First-principles data

1. (101) Pt2Ni5 surface (#139), 7.9 Å film: DFT-LDA mean density of states in a window of roughly ±0.2 eV centred on E_F 1.909 states/eV per atom, degree of spin polarisation around E_F -65.70 %, highest spin magnetic moment among all atomic sites 0.801 Bohr magnetons
2. Mg2Si2P3As (C2), Te substituting for As, 1 in 8: HLE17 computed largest eigenvalue gap in the neighborhood of the Fermi level 2.163 eV, computed energy gap between occupied and unoccupied states 0.000 eV
3. CsMnF4 (#85), neutral Mn vacancy, 24-atom cell: PBEsol+DMFT largest lasting magnetic moment of any d shell in the paramagnetic regime 3.930 Bohr magnetons, max. instantaneous d moment 3.982 Bohr magnetons
4. (101) Cs2Ga3 surface (#139), 17.3 Å film: BLYP work function φ 0.4 eV
5. TiMo2W3PtAl (#1): r2SCAN meta-GGA volume per atom 15 Å3/atom
6. Ti3Co4Zn (C2/m): MACE-MPA-0 (machine-learned potential) volume per atom 13 Å3/atom
7. (100) Au3In5Sb surface (#44), 9.3 Å film: r2SCAN meta-GGA average nearest-neighbour interatomic distance 2.817 Å, vertical distance between the film's topmost and bottommost nuclei 7.468 Å, minimum interatomic distance 2.768 Å
8. (11-20) CaHg2 surface (#191), 4.9 Å film: HSEsol (remark: doubtful) mean density of states in a window of roughly ±0.2 eV centred on E_F 0.510 states/eV per atom
9. (001) PtNiZn3 surface (#15), 4.3 Å film: r2SCAN meta-GGA (remark: doubtful) mean density of states in a window of roughly ±0.2 eV centred on E_F 0.469 states/eV per atom
10. (0001) TaSn2 surface (#181), 14.8 Å film: r2SCAN-L work function φ 4.2 eV
11. (110) CaNiGa2 surface (#63), 7.4 Å film: HSE06 hybrid DFT (remark: doubtful) mean density of states in a window of roughly ±0.2 eV centred on E_F 0.256 states/eV per atom
12. Ba2CuGe2O7 (P-421m), (100) surface, 12.7 Å film: r2SCAN+rVV10 highest spin magnetic moment among all atomic sites 0.682 Bohr magnetons